Crystal & Space group & System & experimental value & Method & Remark & Result \\
\hline
S$_2$Ti & - & freestanding sheet, untwisted bilayer, S over a subsurface S site of the other layer & - & vdW-DF-cx & - & work function 5.90 eV \\
Bi2Te2S & - & sheet, two layers, turned 180°, Te over Te & - & PBE+D3(BJ) & - & binding energy of the two layers 0.233 J/m² \\
Co$_2$RhRu & P3m1, trigonal & - & - & DFT-PBEsol & - & density of states within about 0.4 eV of the Fermi level 1.125 states/eV per atom; spin polarisation near the Fermi level -10.39 %; largest spin moment on one atom 1.624 μB \\
wurtzite InSb & P6$_3$mc, hexagonal & - & InSb (zincblende, F-43m): band gap = 0.18 eV (298 K) & PBEsol0 & - & calculated band gap 0.62 eV \\
K2PtSeS & Pmmm & 1 + 1 superlattice & - & DFT-PBE & - & formation energy -0.93 eV per atom \\
HfSiO4 & Cmmm & - & - & DFT-PBE & - & hole mass (harmonic mean over directions) 1.743 m_e \\
Ba3SrBi2 & Immm & - & - & DFT-r2SCAN & - & density of states within about 0.4 eV of the Fermi level 0.435 states/eV per atom \\
SSeSr$_2$ & P4/mmm, tetragonal & 1/1 superlattice & - & DFT-PBE & - & calculated band gap 2.35 eV \\
HfTi & P-3m1 & 2 + 2 superlattice & - & DFT-PBEsol & - & density of states within about 0.4 eV of the Fermi level 1.098 states/eV per atom; Drude plasma energy (mean over directions) 3.618 eV; Drude plasma energy (in the basal plane) 3.808 eV; Drude plasma energy (along c) 3.203 eV; resistivity times mean free path, ρλ (mean over directions) 14.11 10⁻¹⁶ Ω m²; resistivity times mean free path, ρλ (in the basal plane) 13.34 10⁻¹⁶ Ω m² \\
Br$_3$Cl$_3$HfZr & P31m, trigonal & 1/1 superlattice & - & rev-vdW-DF2 & doubtful & density of states within about 0.4 eV of the Fermi level 0.303 states/eV per atom \\
AuBi$_4$PdSn$_4$ & P222$_1$, orthorhombic & 2/2 superlattice & - & PW91 & - & calculated band gap 0.00 eV \\
CoGe$_2$LaNi & P4/nmm, tetragonal & 1/1 superlattice & - & vdW-DF-C09 & - & formation energy -0.63 eV per atom \\